Crystal  Space group  System  Functional  Remark  Equilibrium activation enthalpy of vacancy-assisted diffusion, with its most stable site as the zero of energy [eV]
Zr  P63/mmc, hexagonal  K dissolved  optB86b-vdW on r2SCAN geometries  the same calculation in r2SCAN missed its lab check on differences between solutes  2.52
Al  Fm-3m, cubic  W dissolved  r²SCAN  this method missed its lab check on differences between solutes  3.43
Re  P63/mmc  dissolved Sc  PBEsol on r2SCAN geometries  the same calculation in r2SCAN missed its lab check on differences between solutes  4.68